Computed values

- ZnAl2O4 spinel: DFT-r2SCAN Fröhlich coupling constant α_h 3.5, electron Fröhlich coupling constant 1.5